DFT results

crystal & space group & system & theory & remark & result \\
\hline
amorphous In-Zn oxide (In:Zn = 2:1) & - & In atom (neighbours O at 2.13, 2.17, 2.17 and 2.18 Å; nearest metal Zn at 3.10 Å; 2.05 Å from the defect) with the most spin in its sphere at an O vacancy holding one H (charge 0; as H on metal; the missing O was bonded to 2 In and 1 Zn; nearest metals In at 2.1 Å, In at 2.2 Å, Zn at 2.8 Å, In at 3.5 Å and Zn at 3.7 Å) & r2SCAN & not checked against measurements; a learned potential made the glass; it may ionize in a larger cell; this method's Ga and In couplings were 30 to 70% too small in two measured radicals; the isotropic part lacks core polarization; this form is never the stable one in HSE06 & isotropic ¹¹⁵In HFCC 4839 MHz; ¹¹⁵In HFCC (smallest-magnitude principal component) 4752 MHz; ¹¹⁵In A-tensor principal value (middle by absolute value) 4756 MHz; strongest principal hyperfine coupling to the indium-115 nucleus 5008 MHz \\
the reaction Mo((CH3)3CN)2(N(CH3)2)2* → Mo((CH3)3CN)(N(CH3)2)2* + (CH3)3CN* on Mo(321) precovered with 5.4 Al per nm² & - & 1.67 nm² cell & harmonic transition-state theory on RPBE//rev-vdW-DF2 & may be too fast, as any rise to the separated fragments isn't counted & log10 of the reactive sticking probability at 300 °C -21.3 \\
α-cristobalite SiO2(101) with 4.9 single silanols per nm² & - & band of the bend of CH bonded to two C and Hf (the 6th highest in wavenumber of 7 such; one mode per cell) at the reacting site after the step O-H* + Hf(MeCp)2Me(OMe) → O-Hf(MeCp)Me(OMe)* + MeCpH, 1.6 nm² cell & PBEsol & not checked against measurements; the product may have lower forms & IR intensity per cell with the field normal to the surface 10 km/mol \\
hydroxylated m-HfO$_2$(-111) with terminal and bridging OH coverages of 2.3 and 2.3 nm⁻² & - & C atom (in C4H12NSi; bonded to 3 H and C; one of 2 alike) of the adsorbed product of the step O-H* + SiH2(NEt2)2 → O-SiH2(NEt2)* + HNEt2, areal coverage of 0.76 per square nanometer & PBEsol ΔSCF on r2SCAN+rVV10 geometries & its lab check passed, but had no case like this; the product may have lower forms & C 1s binding energy (referenced to the vacuum level of the adsorbate-free surface, calibrated to one measured line) 289.76 eV \\
hexagonal tantalum disilicide & P6$_2$22, hexagonal & rhodium diffusion via vacancies, occupying the Si lattice site, associated with a missing Si atom & r2SCAN & - & q$_{Bader}$(Rh) at the transition state -1.04 e; Rh magnetic moment at the saddle point 0 μ_B; relaxation volume ΔV$_{rel}$ at the transition state 5.4 Å3; d$_{min}$(Rh-Si) at the TS 2.38 angstrom; d$_{min}$(Rh-Ta) at the TS 2.66 angstrom \\
orthorhombic zirconium disilicide & Cmcm, orthorhombic & molybdenum atom occupying a silicon lattice site, lowest-energy inequivalent site & PBEsol on r2SCAN geometries & not checked against measurements & heat of solution of molybdenum (references: bulk Mo and bulk Si) 2.07 eV \\
wurtzite AlN & P63mc & S on N's site next to S on N's site, in its lowest form at each charge & HSE06 & the pair may not be bound; not checked against measurements & change in defect formation energy at -1.5% volumetric strain under hydrostatic deformation, charge state +1, Fermi level at the VBM 534 meV; change in defect formation energy at +1.5% volumetric strain under hydrostatic deformation, charge state +1, Fermi level at the VBM -521 meV; strain-induced shift in formation energy under -2% in-plane biaxial strain on (001), q = +1, E$_F$ = E$_{VBM}$ 782 meV; strain-induced shift in formation energy under +2% in-plane biaxial strain on (001), q = +1, E$_F$ = E$_{VBM}$ -778 meV; ΔE$_{form}$ (-1% strain, uniaxial stress ∥ [100], q = +1, E$_F$ at VBM, most stable orientation) 130 meV; ΔE$_{form}$ (+1% strain, uniaxial stress ∥ [100], q = +1, E$_F$ at VBM, most stable orientation) -138 meV \\
amorphous In-Zn oxide (In:Zn = 5:1) & - & Zn atom (bonded to 4 O at 1.90 to 2.11 Å), defect-free, quenched sample 6 & r2SCAN & such values missed their lab check; a learned potential made the glass & C_Q(⁶⁷Zn) 22.7 MHz; electric field gradient asymmetry parameter 0.71 \\
interstitial C near the interface of SiO2 on 4H-SiC(11-20) & - & 0.7 Å into the amorphous SiO2 from interface 2, bonded to 1 C + 1 O at charge +2, bonded to 1 O + 2 Si at charge -2 & HSE06 & one site in one model & net spin magnetic moment in charge state 0 0.00 μ_B; C–O bond length, the shortest bond of the C atom, in charge state 0 1.209 angstrom; Q(C) from IAO analysis, charge state 0 0.11 e \\
amorphous InGaO_x (In/Ga = 1/1) & - & Ga atom (bonded to 5 O; 2.96 Å from the defect) at interstitial H (charge -1; as a hydroxyl; nearest metals In at 2.5 Å, In at 2.5 Å, In at 2.6 Å, In at 2.8 Å and Ga at 3.0 Å) & r2SCAN & not checked against measurements; a learned potential made the glass; metals trap two of the electrons, and in HSE06 such forms are almost never as stable as charge +1; includes a lasting rearrangement of the glass; without the cell's charged background, about 0.2 eV higher per unit of positive charge; with the core hole its sign may differ & initial-state chemical shift of the Ga 1s binding energy from its mean in the defect-free film -0.24 eV; initial-state Ga 1s core-level shift (CLS) from the same atom's binding energy in the pristine structure -0.11 eV \\
elemental silicon & - & complex formed by a substitutional sulfur dopant and a substitutional platinum dopant, charge 0, spin 1, about C3v symmetry, nucleus: Si with 4 Si at 2.36 Å, 7.7 Å from the atom with the most spin, mean of 6 alike & HSE06 & the ground state is unsure; sensitive to the k-mesh & spin-up minus spin-down electron count in the atom's Voronoi cell 0.013 electrons; net s-electron spin within the atom's projector augmented-wave sphere 0.001 electrons; l = 1 component of the spin population in the atom's PAW sphere 0.005 electrons \\
sapphire (aluminum(III) oxide) & - & complex formed by a silicon atom occupying an aluminum lattice site and a silicon atom occupying an aluminum lattice site, charge +1, spin 1/2, about C1 symmetry, nucleus: Si with 3 O at 1.70 to 1.73 Å, part of the defect and with the most spin & PBEsol on HSE06 geometries & this charge is never the stable one & spin-up minus spin-down electron count in the atom's Voronoi cell 0.468 electrons \\
clean TiN(100) surface & - & surface Ti atom (bonded to 5 N, and to Cl of the adsorbate; 0.1 Å below the adsorbate-free surface's top heavy atom; one of 3 alike) beside intact adsorbed SiMeCl3, areal coverage of 0.86 per square nanometer & r2SCAN on r2SCAN+rVV10 geometries & at best metastable, as a reacted form is lower & Bader charge on Ti in the ground state 1.83 e; q$_{Bader}$(Ti) with the core hole (hole charge included) 1.45 e \\
clean SrO-terminated tetragonal SrTiO$_3$(001) surface after substitution of 2.5 O nm⁻² by 2 Cl each & - & surface unit cell of 1.21 nm² & r2SCAN+rVV10 & a rebuilt layer, which a real surface needn't reach & initial-state mean Bader charge of the surface strontium atoms that go on to bond 2 added Cl 1.61 e; mean QTAIM (Bader) atomic charge of surface Sr in the modified surface, 2 added Cl attached 1.62 e; mean d(Sr–O) of intact back bonds, pre-modification, surface Sr receiving 2 added Cl 2.662 angstrom; avg. Sr-O back bond length, modified surface, intact bonds, surface Sr with 2 added Cl 2.669 angstrom \\
post-reaction complex of the gas-phase protolysis WCl$_4$F + HF → WCl$_3$F$_2$ + HCl & - & multiplicity: doublet & ωB97X-D3(BJ) & - & hydrogen–chlorine distance for the bond that the reaction forms 1.29 angstrom; H-Cl Mayer bond order (bond formed by the reaction) 0.93 \\
amorphous In-Ga oxide (In:Ga = 1:2) & - & Ga atom (bonded to 4 O; to 5 O without the defect; 2.34 Å from the defect) at an O vacancy holding one H (charge -1; as H on metal; the missing O was bonded to 2 In and 2 Ga; nearest metals In at 1.8 Å, Ga at 2.0 Å, In at 2.1 Å, Ga at 2.5 Å and Ga at 3.7 Å) & HSE06 on r2SCAN geometries & such values missed their lab check; a learned potential made the glass; metals trap two of the electrons, and in HSE06 such forms are almost never as stable as charge +1 & gallium-71 quadrupolar coupling C_Q 22.2 MHz \\
cubic elemental rhodium & Fm-3m, cubic & Al_Rh-N_i pair, 108-site supercell, pair separation 2.08 Å, 4 common host neighbors, N coordinated by 5 Rh & r2SCAN & not checked against measurements & binding energy (positive for attraction) -0.122 eV \\
β-ZrF$_4$(100) with one extra ZrF$_4$ unit & - & reaction Zr* + 4 F* + 3 HBr(g) → ZrFBr3(g) + 3 HF(g) at the added Zr atom (originally bonded to 6 F), surface unit cell of 1.54 nm² & r2SCAN+rVV10 & this method missed its lab check on which materials etch & overall reaction energy per atom removed 2.57 eV \\
beta-Si3N4 & P63/m & Mg on Si's site next to P on Si's site, charge 0, spin 1/2, about C1 symmetry, nucleus: N with 3 Si at 1.74 to 1.77 Å, 2.81 Å from the atom with the most spin & DD-PBE0 on HSE06 geometries & - & ¹⁴N isotropic hyperfine coupling constant 7.24 MHz; ¹⁴N anisotropic hyperfine constant b (A∥ = a + 2b) 5.87 MHz; ¹⁴N quadrupole coupling constant e²qQ/h -1.35 MHz; spin-up minus spin-down electron count in the atom's Voronoi cell 0.102 electrons \\
substrate-free single-layer h-BN & - & one impact of a neutral 25 eV Ne atom, incident along the normal, on a line that passes 0.71 Å from B at the top and 0.73 Å from N at the top, slab at 0 K & r2SCAN molecular dynamics & one trajectory, not a mean & E$_{kin}$ of the remaining atoms at the final time step (212 fs) 9.20 eV; ΔPE at the last time step (212 fs) 11.66 eV; time-integrated power lost through damping to the surrounding solid at the end of the 212 fs trajectory 2.84 eV \\
amorphous InGaZnO4 of low density (4.75 g/cm³) & - & O atom (neighbours Ga at 1.82 Å (which has 4 O), Ga at 1.85 Å (4 O), In at 2.15 Å (5 O); 3.75 Å from the defect) at an O vacancy (charge +2; the missing O was bonded to 1 In, 1 Ga and 2 Zn; nearest metals Zn at 1.9 Å, Ga at 2.2 Å, In at 2.6 Å, Zn at 2.7 Å and Zn at 3.0 Å), 1 eV broadening, energy scale calibrated to ZnO's measured peak & LAK with a full core hole on r2SCAN geometries & not checked against measurements; a learned potential made the glass; includes a lasting rearrangement of the glass & oxygen K-edge photoabsorption cross section at peak 1 of 5 0.88 Mb; O K-edge absorption cross section at the 2nd of 5 peaks 0.87 Mb; O K-edge XANES peak cross-section (peak 3 of 5) 0.42 Mb; O K-edge XAS intensity at the top of peak 4 of 5 (as a cross section) 0.45 Mb; O K-edge XAS intensity at the top of peak 5 of 5 (as a cross section) 0.47 Mb \\
C2/m β-Ga$_2$O$_3$ with 8.33% W-for-Ga substitution (3.2×10²¹ dopants per cm³) & - & ordered neutral dopants, site CN = 6 (O neighbors), undoped-host lattice (r2SCAN), site sym. m, w/o SOC & LAK on r2SCAN geometries & not checked against measurements & calculated band center of the lowest spin-majority impurity band in the band gap, measured from the valence band maximum 3.08 eV; calculated lower edge of the lowest majority-spin in-gap impurity band relative to the VBM 2.90 eV; calculated majority-spin lowest impurity band in the gap, top above the valence band maximum 3.19 eV; filling of the lowest majority-spin dopant-induced band inside the gap 100 %; share on W of the lowest majority-spin impurity band in the gap 81 %; percentage of the lowest majority-spin in-gap impurity band on the neighbors of W 10 % \\
reaction SiH3N(CH3)2* → SiH2N(CH3)2* + H* on Si-terminated MnP-type RhSi(011) (axes b < a < c) precovered with 3.8 CH2CHCH2 per nm² & - & 1.58 nm² surface supercell & harmonic transition-state theory on rev-vdW-DF2 & this method missed its lab check on clean surfaces' barriers; the layer has a lower arrangement that the search missed; the layer rearranges into a higher form than its reference, and a lower one may exist; any barrier to entering the layer is left out; may be too fast, as any rise to the separated fragments isn't counted & common logarithm of the reaction probability per surface collision from the gas phase at 300 °C, layer blocking not included -1.0 \\
vitreous GeSe$_2$ & - & reaction Ge-Se + NH3 → Ge-NH2 + H-Se of one molecule with one Ge-Se bond, product of attack on a representative 2.38 Å Ge–Se bond, attacked Ge initially coordinated by 4 Se, leaving Se by 2 Ge at 80° to that bond & r2SCAN+rVV10 & a learned potential made the glass & d(Ge–Se) between the attacked and leaving atoms 3.35 angstrom; interatomic distance from the attacked Ge center to the N of the reacting molecule 1.85 angstrom; interatomic distance between the reacting molecule's N and the migrating H 4.34 angstrom; interatomic distance between the departing Se and the migrating H 1.49 angstrom \\